Simulation summary

We ran r²SCAN on Zr at the Σ13 (31-40)[0001] STGB in hcp Ru (one impurity atom per 0.83 nm²) (remark: this method missed its lab check) and found that its E_seg,min (from a bulk Ru substitutional site, negative if bound) is -1.81 eV.